First-principles data

Q: What does PET-OMAD-S (machine-learned potential) give for monoclinic CHf3N2 (space group C2/m)?
A: The enthalpy of formation is -1.7 eV atom⁻¹.